{"formula": "diamond (C)", "case": "Be_C–Vac_C center, charge +1, spin 1/2, about Cs symmetry, nucleus: C with 4 C at 1.53 to 1.56 Å, 5.97 Å from the atom with the most spin, mean of 2 alike", "xc": "PBEsol on HSE06 geometries", "remark": "may not be the lowest state of this charge", "carbon-13 contact hyperfine coupling [MHz]": 10.4, "b(¹³C) (where A∥ = a + 2b) [MHz]": 2.22, "Voronoi spin population of the atom [electrons]": 0.017}
{"formula": "3C-SiC", "sg": "F-43m", "case": "P on Si's site next to interstitial H, 3C polytype, charge +1, spin 1/2, about C3v symmetry, nucleus: C with 1 H at 1.09 Å and 3 Si at 1.86 Å, 2.82 Å from the atom with the most spin", "xc": "PBEsol on HSE06 geometries", "remark": "this charge is never the stable one", "carbon-13 contact hyperfine coupling [MHz]": 37.7, "b(¹³C) (where A∥ = a + 2b) [MHz]": 4.25, "Voronoi spin population of the atom [electrons]": 0.034}